Computed values

Th2RuPtPb in Pmc2_1, No. 26 was studied in r2SCAN, where its ΔE_f equals -0.82 eV per atom. CoAuO2 in P6_3/mmc, No. 194 was studied in HSE06, where its calculated band-gap energy equals 1.46 eV. Within DD-RSH-CAM, rock salt calcium oxide is found to have a calculated DD-RSH-CAM direct–fundamental gap difference E_g,dir − E_g of 0.43 eV. Within r2SCAN, Cs2Zn3S4 in Ibam is found to have a ΔE_f of -1.17 eV per atom. LaYNi3 in Cmc2_1, No. 36 was studied in r2SCAN, where its net magnetic moment μ equals 0.00 μB per atom. Gd2Co2I in P-6m2, No. 187 was studied in r2SCAN, where its theoretical density equals 7.79 g cm⁻³, its E_hull (compound itself excluded from the hull) equals -31 meV per atom, its cohesive energy per atom equals 4.33 eV per atom and its density of states at the Fermi energy equals 1.00 per eV per atom. Si: silicon with 3 Cu added and 1 Si removed, in charge state +1, structure 4be320 was studied in PBEsol, where its energy change from the start equals -0.55 eV. Within PBEsol, on the structure from r²SCAN+rVV10, BaPTe3 in P2_1/c, No. 14 is found to have a clamped-ion dielectric permittivity within GGA-PBEsol of 9.93.